GeSi3O8 (Fmm2) was studied in HSE06@PBE, where its computed bandgap equals 6.71 eV. KLaO$_6$Ti$_2$ (I-42m) (+3% (001) biaxial strain, out-of-plane dimension fixed) was studied in HSE06, where its computed bandgap equals 3.25 eV.